Calculated properties

compound  case  method  remark  impurity segregation energy with respect to the substitutional position in bulk Ir (negative = attractive) [eV]
Ta at the Σ3 symmetric tilt boundary with (111) boundary plane and [11̄0] tilt axis in fcc Ir  Ir substitutional site, 2.2 Å off the boundary plane, 1 solute/0.77 nm²  r2SCAN  this method missed its lab check  -0.11